{"formula": "CsCl-type TiFe(110) surface", "case": "terminated by TiFe over TiFe", "xc": "r2SCAN meta-GGA", "shift of the outer Ti atoms toward the vacuum, relative to the slab midplane [Å]": 0.03, "shift of the outer Fe atoms toward the vacuum, relative to the slab midplane [Å]": -0.19}
{"formula": "HgCd2Te2Se", "sg": "Cmc2_1, #36", "case": "Cr(Cd)", "xc": "r²SCAN+rVV10 with HSE06 band edges", "zero-phonon line energy E_ZPL for capture of an electron by the defect with charge +1 [eV]": 0.61, "E_rel (e⁻ capture at q = +1) [eV]": 0.18, "average phonon energy ⟨ħω⟩ for electron trapping at a defect of charge +1 [meV]": 17, "HR factor S, lower limit (e⁻ capture, charge state +1)": 10.5, "classical barrier for nonradiative electron capture in the +1 charge state [eV]": 0.26, "luminescence peak if a centre of charge +1 captures an electron radiatively [eV]": 0.43}
{"formula": "skutterudite LaRu4P12(110) surface", "case": "terminated by 2 P over Ru2P2 and, on the other side, terminated by P over 2 P", "xc": "r2SCAN meta-GGA", "surface energy γ̄ (mean of top and bottom surfaces) [J/m^2]": 1.57, "mean direction-averaged surface stress (tensile positive) [N/m]": -0.3}
{"formula": "BAs", "case": "Li migration by the interstitial mechanism, zinc-blende, charge +1", "xc": "HSE06 hybrid DFT", "remark": "this method missed its lab check", "migration energy for three-dimensional diffusion [eV]": 1.40}
{"formula": "LaMoO4(11-1) surface", "sg": "C2/c, #15", "case": "terminated by a half layer of O over Mo, O, O, La, O, O, La, O, O, Mo, 2 O and Mo", "xc": "r²SCAN+U", "surface energy γ [J/m^2]": 0.86}
{"formula": "Sr2SnO4(110) surface", "sg": "Cmce, #64", "case": "terminated by O over O and Sr", "xc": "r2SCAN meta-GGA", "ESS − EV (filled surface states) [eV]": 0.35, "unoccupied surface-state position below the conduction band edge [eV]": 0.45, "mean of the two principal surface stresses (tension positive) [N/m]": 0.5}
{"formula": "Sr2Sb(101) surface", "sg": "I4/mmm, #139", "case": "terminated by a half layer of Sr over Sr and Sb", "xc": "r²SCAN+rVV10", "mean of the two principal surface stresses (tension positive) [N/m]": 0.6}
{"formula": "Ag2HgGeSeS3", "sg": "Cm", "case": "S vacancy, site 4b at 0.37 0.28 0.25, in the growth that favours it most", "xc": "r²SCAN with HSE06 band edges", "remark": "further charges may be stable", "ΔEf(q = +2) with the Fermi energy at the VBM [eV]": 0.13, "ΔEf(q = +1) with the Fermi energy at the VBM [eV]": 1.00, "ΔEf(q = 0) with the Fermi energy at the VBM [eV]": 1.16}
{"formula": "YRhB4(100) surface", "sg": "Pbam, #55", "case": "terminated by B over B and YRhB", "xc": "r2SCAN meta-GGA", "surface energy γ [J/m^2]": 2.81}
{"formula": "BaP10", "sg": "Cmc2_1, #36", "case": "V(P), Wyckoff site 4a, (x, y, z) = (0, 0.45, 0.94), atomic chemical potentials minimizing the defect formation energy", "xc": "r²SCAN with HSE06 band edges", "remark": "further charges may be stable", "ΔEf(q = +1) with the Fermi energy at the VBM [eV]": -0.07, "ΔEf(q = 0) with the Fermi energy at the VBM [eV]": 1.59, "ΔEf(q = -1) with the Fermi energy at the VBM [eV]": 2.37}
{"formula": "AgSiF5", "sg": "C2/c", "case": "(11-1) surface, ending in Ag over F, from the bulk band edges", "xc": "HSE06 hybrid DFT", "ionization potential [eV]": 7.84}
{"formula": "TaSb2(001) surface", "sg": "C2/m, #12", "case": "terminated by Sb over Ta", "xc": "r2SCAN meta-GGA", "surface energy γ [J/m^2]": 1.31}
{"formula": "SrNi", "sg": "R-3m", "xc": "r²SCAN+rVV10", "monolayer thickness between outermost atomic centers [Å]": 3.88, "layer strain upon isolation from the bulk [%]": 1.3, "bulk layer spacing d [Å]": 7.91, "nearest atom-pair distance across the interlayer gap [Å]": 4.55}
{"formula": "Sr3AlHO4", "sg": "I4/mcm", "case": "(100) surface, ending in Sr over 2 O, from the bulk band edges", "xc": "r2SCAN meta-GGA", "ionization potential [eV]": 4.16}
{"formula": "orthorhombic CaZrO3", "case": "Ca vacancy (V(Ca)) diffusion, ion charge: 2, path: the easiest", "xc": "r²SCAN on a learned potential's paths", "migration energy [eV]": 2.82}
{"formula": "Ag2CuTaTe4(110) surface", "sg": "P-42m, #111", "case": "terminated by a half layer of Ag2Te2 over CuTaTe2", "xc": "r²SCAN+rVV10", "mean of the two principal surface stresses (tension positive) [N/m]": 0.2}